Simulation summary

crystal, system, method, remark, result
HfO2 with the monoclinic P21/c structure and dual cation substitution by La (3.12%) and Ta (3.12%), "stress-free, one quasi-random Hf30LaTaO64 cell", HSE06 on r²SCAN+rVV10 geometries, not checked against measurements, "highest occupied energy level vs. that of the polar Pca2_1 polymorph, aligned on the anions -0.01 eV; ΔEC relative to the polar Pca21 phase (aligned at the anions) -0.06 eV"
"freestanding (0001)-oriented film of wurtzite ZnO (P63mc, 2 cation layers thick)", "2×2 cell, with 2 × (OH⁻ added on the positive face and H⁺ added on the negative face) per 36 Å² cell", one-shot HSE06 on r²SCAN+rVV10 orbitals and geometries, not checked against measurements; sensitive to the arrangement of H; the k-mesh can miss a band edge, "EA (bulk band edge, positive polar face) 2.73 eV; bulk-referenced electron affinity (negative polarization face) 3.71 eV"
second activated complex formed as NH3 splits the silicon–oxygen bond of Si(OH)3-OSi(OH)3 (a cluster mimicking SiO2) in aqueous solution, "3 further explicit waters, etchant at 1 mol/L, associative path; at this point: Si-O breaks", B3LYP-D4/C-PCM, -, internuclear distance of the scissile Si–O bond to the leaving group 2.655 Å; magnitude of the imaginary vibrational frequency 66 cm^-1
amorphous oxide of In and Ga in the atomic ratio 3:1, "O atom (bonded to 4 In; 2.88 Å from the defect) at an O vacancy holding two H (charge +2; as one H on metal and a hydroxyl; the missing O was bonded to 1 In and 2 Ga; nearest metals In at 1.8 Å, Ga at 1.8 Å, Ga at 2.7 Å, Ga at 2.9 Å and Ga at 3.5 Å)", DFT-r2SCAN, "not checked against measurements; a learned potential made the glass; without the cell's charged background, about 0.2 eV higher per unit of positive charge; with the core hole its sign may differ", "O 1s binding energy shift without final-state effects, relative to the O average in the defect-free film -0.07 eV; defect-induced initial-state shift in the O 1s binding energy of the same atom 0.03 eV"